Computed values

the gas-phase reaction MoOF4 + Si(NH2)4 → MoO(NHSi(NH2)3)F3 + HF (second reactant: a molecular model of an amino group; surface modeled: silicon nitride) was studied in ωB97X-D3(BJ), where its H-F distance (new bond, second product) equals 0.93 Å and its MBO(H–F) for the new bond in the second product equals 0.97.
the transition state for conversion of WF6 and HI into WF5I and HF by homogeneous vapor-phase protonolysis (singlet path) was studied in ωB97X-D3(BJ), where its length of the forming H–F bond equals 1.30 Å and its Mayer bond order between the bond-forming H and F atoms equals 0.27.
Within ωB97X-D3(BJ), the gas-phase complex formed between AlF3 and HN(CH3)2 before protolysis releases HF and leaves Al(N(CH3)2)F2 (singlet) is found to have a d(H–F) for the bond formed by the reaction of 2.95 Å and a hydrogen-fluorine bond order from Mayer analysis for the bond that the reaction forms of 0.00.
the MoO2F2 + SiH4 → MoO2(SiH3)F + HF silylation transition state in the gas phase (singlet path) was studied in ωB97X-D3(BJ), where its length of the forming H–F bond equals 1.17 Å and its Mayer bond order between the bond-forming H and F atoms equals 0.43.
the transition state of the gas-phase protolysis NbF5 + (CH3)2NNH2 → Nb(CH3N(CH3)NH)F4 + HF (singlet path) was studied in ωB97X-D3(BJ), where its length of the forming H–F bond equals 1.16 Å and its Mayer bond order between the bond-forming H and F atoms equals 0.49.
the transition state for conversion of ZrF4 and HCl into ZrClF3 and HF by homogeneous vapor-phase protonolysis (singlet path) was studied in ωB97X-D3(BJ), where its length of the forming H–F bond equals 1.21 Å and its Mayer bond order between the bond-forming H and F atoms equals 0.37.
the product complex of the gas-phase protolysis ZrF4 + HI → ZrF3I + HF (singlet) was studied in ωB97X-D3(BJ), where its d(H–F) for the bond formed by the reaction equals 0.95 Å and its hydrogen-fluorine bond order from Mayer analysis for the bond that the reaction forms equals 0.88.
the gas-phase reaction HF + SiH(NH2)3 → H2 + SiF(NH2)3 (second reactant: a molecular model of a hydride on nitride; surface modeled: silicon nitride) was studied in ωB97X-D3(BJ), where its length of the reacting H–F bond in the first reactant equals 0.93 Å, its Mayer bond order of the first reactant's reacting hydrogen–fluorine bond equals 0.97, its Si–H bond length (reacting bond, second reactant) equals 1.49 Å, its Mayer bond order in reactant 2 of the Si–H bond involved in the reaction equals 0.95 and its Hirshfeld (stockholder) charge of silicon in the second reactant equals 0.42 e.
Within ωB97X-D3(BJ), the reactant-side complex (HF + Si(OH)(OSiH3)3 → H2O + SiF(OSiH3)3, gas phase) (singlet; second reactant: a molecular model of a lone silanol; surface modeled: silica) is found to have a r_H–F (bond cleaved in the reaction) of 0.95 Å, a Mayer bond order of the reaction's scissile H–F bond of 0.89, a r_Si–O (bond cleaved in the reaction) of 1.66 Å, a Mayer bond order of the reaction's scissile Si–O bond of 1.18, a d(H–O) for the bond formed by the reaction of 1.68 Å and a hydrogen-oxygen bond order from Mayer analysis for the bond that the reaction forms of 0.09.
the gas-phase WOF4 + SiH4 silylation product complex before separation into WO(SiH3)F3 and HF (singlet) was studied in ωB97X-D3(BJ), where its d(H–F) for the bond formed by the reaction equals 0.94 Å and its hydrogen-fluorine bond order from Mayer analysis for the bond that the reaction forms equals 0.91.
the product-complex minimum on the gas-phase potential energy surface for the protolysis TaF5 + HI → TaF4I + HF (singlet) was studied in ωB97X-D3(BJ), where its d(H–F) for the bond formed by the reaction equals 0.95 Å and its hydrogen-fluorine bond order from Mayer analysis for the bond that the reaction forms equals 0.86.
the gas-phase complex formed by MoOF4 and Si(OH)2(OSiH3)2 before they react to give MoO(OSi(OH)(OSiH3)2)F3 with loss of HF (singlet; second reactant: a molecular model of a geminal silanol; surface modeled: silica) was studied in ωB97X-D3(BJ), where its d(H–F) for the bond formed by the reaction equals 2.71 Å and its hydrogen-fluorine bond order from Mayer analysis for the bond that the reaction forms equals 0.00.
the product complex of the gas-phase protolysis RuF5 + N2H4 → Ru(NH2NH)F4 + HF (quartet) was studied in ωB97X-D3(BJ) (remark: spin-contaminated), where its d(H–F) for the bond formed by the reaction equals 0.96 Å and its hydrogen-fluorine bond order from Mayer analysis for the bond that the reaction forms equals 0.87.
Within ωB97X-D3(BJ), the transition state for conversion of WOF4 and HCl into WOClF3 and HF by homogeneous vapor-phase protonolysis (singlet path) is found to have a length of the forming H–F bond of 1.10 Å and a Mayer bond order between the bond-forming H and F atoms of 0.53.
the gas-phase complex formed by MoOF4 and Si(OH)(OSiH3)3 before they react to give MoO(OSi(OSiH3)3)F3 with loss of HF (singlet; second reactant: a molecular model of a lone silanol; surface modeled: silica) was studied in ωB97X-D3(BJ), where its d(H–F) for the bond formed by the reaction equals 2.56 Å and its hydrogen-fluorine bond order from Mayer analysis for the bond that the reaction forms equals 0.00.
Within ωB97X-D3(BJ), the transition state for conversion of TiF4 and HCOOH into Ti(HCOO)F3 and HF by homogeneous vapor-phase protonolysis (singlet path) is found to have a length of the forming H–F bond of 0.96 Å and a Mayer bond order between the bond-forming H and F atoms of 0.85.
the gas-phase reaction HF + Si(NH2)(OSiH3)3 → NH3 + SiF(OSiH3)3 (second reactant: a molecular model of an amino group on oxide; surface modeled: silicon oxynitride) was studied in ωB97X-D3(BJ), where its length of the reacting H–F bond in the first reactant equals 0.93 Å, its Mayer bond order of the first reactant's reacting hydrogen–fluorine bond equals 0.97, its Si–N bond length (reacting bond, second reactant) equals 1.70 Å, its Mayer bond order in reactant 2 of the Si–N bond involved in the reaction equals 1.31 and its Hirshfeld atomic charge of Si at the reaction center in reactant 2 equals 0.58 e.
Within ωB97X-D3(BJ), the activated complex in the gas-phase protolytic reaction IrF6 + HN(CH3)2 → Ir(N(CH3)2)F5 + HF (doublet path) (remark: spin-contaminated) is found to have a length of the forming H–F bond of 0.97 Å and a Mayer bond order between the bond-forming H and F atoms of 0.83.
the transition state of the gas-phase reaction MoOF4 + Si(OH)2(OSiH3)2 → MoO(OSi(OH)(OSiH3)2)F3 + HF (singlet path; second reactant: a molecular model of a geminal silanol; surface modeled: silica) was studied in ωB97X-V, where its length of the forming H–F bond equals 1.20 Å and its Mayer bond order between the bond-forming H and F atoms equals 0.43.
the entrance-channel complex of the gas-phase IrF6 + HI → IrF5I + HF protolysis (quartet) was studied in ωB97X-D3(BJ), where its d(H–F) for the bond formed by the reaction equals 2.61 Å and its hydrogen-fluorine bond order from Mayer analysis for the bond that the reaction forms equals 0.00.
Within ωB97X-D3(BJ), the transition state for conversion of AlF3 and HI into AlF2I and HF by homogeneous vapor-phase protonolysis (singlet path) is found to have a length of the forming H–F bond of 1.30 Å and a Mayer bond order between the bond-forming H and F atoms of 0.28.
the reactant complex of the gas-phase protolysis ZrF4 + CH3OH → Zr(CH3O)F3 + HF (singlet) was studied in ωB97X-D3(BJ), where its d(H–F) for the bond formed by the reaction equals 2.53 Å and its hydrogen-fluorine bond order from Mayer analysis for the bond that the reaction forms equals 0.00.
Within ωB97X-D3(BJ), the product complex of the gas-phase reaction WF6 + Si(OH)(CH3)(OSiH3)2 → W(OSi(CH3)(OSiH3)2)F5 + HF (singlet; second reactant: a molecular model of a silanol beside a methyl; surface modeled: a low-k organosilicate) is found to have a d(H–F) for the bond formed by the reaction of 0.94 Å and a hydrogen-fluorine bond order from Mayer analysis for the bond that the reaction forms of 0.92.
the transition state for the gas-phase reaction of WF6 with Si(NH2)(OSiH3)3 to give W(NHSi(OSiH3)3)F5 and HF (singlet path; second reactant: a molecular model of an amino group on oxide; surface modeled: silicon oxynitride) was studied in ωB97X-D3(BJ), where its length of the forming H–F bond equals 1.01 Å and its Mayer bond order between the bond-forming H and F atoms equals 0.73.